{"compound": "Sn substituting for Al at the Σ3 (112)[11̄0] symmetric tilt grain boundary in RhAl with the CsCl structure", "system": "one solute atom per 0.87 nm²", "method": "PBEsol", "remark": "not checked against measurements", "solute binding energy at the most stable site relative to a substitutional site in bulk RhAl, negative if bound [eV]": -0.84}
{"compound": "Co substitution for Al at the coincidence-lattice interface between RhAl(110) and O-terminated α-quartz SiO₂(0001)", "system": "substituting on the most compressed Al site, one solute atom per 1.25 nm², matched at 10:6 surface cells, rotated by 0°, SiO2 strained by 0.9% and -1.1%", "method": "r2SCAN", "remark": "not checked against measurements; an idealized interface, with no sites tried inside the SiO2; the partner has distorted", "segregation energy E_seg (zero: solute substituting in bulk RhAl, negative: bound) [eV]": 1.91}